Crystal & Space group & Functional & Remark & ω_max(Γ) [cm⁻¹] \\
\hline
Ba2Ag2AsSb & P-6m2, #187 & r2SCAN & without LO-TO splitting & 161 \\